First-principles data

r2SCAN+rVV10//rev-vdW-DF2 predicts that the reaction CH2OH* → HCHO* + H* on Al-terminated Ni2Al3(10-11) (remark: not checked against measurements) has a ΔE of reaction with adsorbates at infinite separation of -0.81 eV.